According to r2SCAN, an ordered alloy formed by replacing 1 out of every 8 In atoms with Sn in InP in F-43m (cell formula In7SnP8, SG F-43m, charge 0, tensile axis [111], other σij = 0) has an E_strain at tensile strain ε = 15% of 138.1 meV per atom, an E_strain at tensile strain ε = 17.5% of 181.0 meV per atom, an E_strain at tensile strain ε = 18.8% of 202.7 meV per atom and an E_strain at tensile strain ε = 20% of 223.9 meV per atom.

At the r2SCAN level, TiO2 in P42/mnm (rutile structure, shear on the (110) plane in the [001] direction, remaining stresses relaxed to zero) shows a deformation energy (1.4% strain in shear) of 0.8 meV per atom.

At the r2SCAN level, MgAl2O4 in Fd-3m (spinel structure, in shear on (111) along [-1-12], other stresses relaxed) shows a deformation energy (21% strain in shear) of 113.0 meV per atom.

At the r2SCAN level, an ordered alloy formed by replacing 1 out of every 16 Ge atoms with As in Ge in Fd-3m (Ge15As (F-43m), uncharged cell, pure shear stress on (111) along [11-2], other stresses zero) shows a deformation energy (1.4% strain in shear) of 0.4 meV per atom, a deformation energy (3.5% strain in shear) of 2.3 meV per atom, a deformation energy (7% strain in shear) of 8.8 meV per atom, a deformation energy (10.5% strain in shear) of 19.2 meV per atom, a deformation energy (14% strain in shear) of 33.6 meV per atom and a deformation energy (17.5% strain in shear) of 52.0 meV per atom.

According to r2SCAN, NaCl in Fm-3m ([100] tensile deformation with full transverse and shear relaxation) (remark: past the first instability in r2SCAN) has an E_strain at tensile strain ε = 10.6% of 28.1 meV per atom, an E_strain at tensile strain ε = 11.2% of 30.7 meV per atom, an E_strain at tensile strain ε = 11.9% of 33.3 meV per atom, an E_strain at tensile strain ε = 12.5% of 35.9 meV per atom, an E_strain at tensile strain ε = 13.1% of 38.6 meV per atom and an E_strain at tensile strain ε = 13.8% of 41.3 meV per atom.

According to r2SCAN, BaTiO3 in P4mm (tetragonal perovskite, [101] uniaxial tensile stress, remaining stresses relaxed to zero) (remark: in r2SCAN the structure is unstable, or nearly so, even before it's strained) has an E_strain at tensile strain ε = 1% of -1.4 meV per atom, an E_strain at tensile strain ε = 1.38% of -1.1 meV per atom, an E_strain at tensile strain ε = 1.75% of -0.6 meV per atom, an E_strain at tensile strain ε = 2.5% of 0.8 meV per atom, an E_strain at tensile strain ε = 5% of 9.2 meV per atom and an E_strain at tensile strain ε = 7.5% of 21.7 meV per atom.

At the r2SCAN level, an ordered alloy formed by replacing 1 out of every 16 Cu atoms with Pt in Cu in Fm-3m (neutral Im-3m Cu15Pt cell, [110] uniaxial tensile loading, all other stresses relaxed to zero) shows an E_strain at tensile strain ε = 1% of 0.6 meV per atom, an E_strain at tensile strain ε = 2.5% of 3.2 meV per atom, an E_strain at tensile strain ε = 5% of 10.6 meV per atom, an E_strain at tensile strain ε = 6.2% of 15.2 meV per atom, an E_strain at tensile strain ε = 7.5% of 19.9 meV per atom and an E_strain at tensile strain ε = 8.8% of 24.6 meV per atom.

At the r2SCAN level, SnO2 in P42/mnm (rutile-type structure, in shear on (110) along [001], other stresses relaxed) shows a deformation energy (1.4% strain in shear) of 0.7 meV per atom, a deformation energy (3.5% strain in shear) of 4.6 meV per atom, a deformation energy (7% strain in shear) of 18.3 meV per atom, a deformation energy (10.5% strain in shear) of 40.9 meV per atom, a deformation energy (14% strain in shear) of 72.2 meV per atom and a deformation energy (17.5% strain in shear) of 111.4 meV per atom.